Calculated properties

Q: What does r2SCAN+rVV10 give for acetylacetone (enol) adsorbed on α-cristobalite SiO2(101) with 4.9 F per nm² (intact molecule, surface coverage 0.61 nm^-2)?
A: The surface preparation energy (distortion to the adsorption geometry) is 0.03 eV, the E_def(adsorbate) is 0.01 eV, the adsorbate-slab interaction energy, excluding deformation energies is -0.61 eV and the change in nonlocal dispersion energy on adsorption is -0.29 eV.

Task: estimate the r2SCAN+rVV10 result for SiH₂/Si(100)-p(2×2), clean surface with buckled dimers (intact molecule, surface coverage 0.85 nm^-2).
Answer: surface preparation energy (distortion to the adsorption geometry) 0.44 eV, E_def(adsorbate) 0.31 eV, adsorbate-slab interaction energy, excluding deformation energies -4.50 eV, change in nonlocal dispersion energy on adsorption -0.13 eV, ZPE change on adsorption 0.14 eV and highest harmonic wavenumber of the adsorbate 2223 cm-1

Q: What does r2SCAN+rVV10 give for Co(acac)3 on α-Al₂O₃(0001) bearing 15.3 nm⁻² bridging OH (intact molecule, surface coverage 0.73 nm^-2)?
A: The surface preparation energy (distortion to the adsorption geometry) is 0.03 eV, the E_def(adsorbate) is 0.05 eV, the adsorbate-slab interaction energy, excluding deformation energies is -0.97 eV and the change in nonlocal dispersion energy on adsorption is -0.61 eV.

Q: What does r2SCAN+rVV10 give for BF₃ adsorbate on a bare m-HfO₂(-111) slab (intact molecule, surface coverage 0.76 nm^-2)?
A: The surface preparation energy (distortion to the adsorption geometry) is 1.06 eV, the E_def(adsorbate) is 2.64 eV, the adsorbate-slab interaction energy, excluding deformation energies is -6.26 eV, the change in nonlocal dispersion energy on adsorption is -0.27 eV, the ZPE change on adsorption is 0.03 eV and the highest harmonic wavenumber of the adsorbate is 1296 cm-1.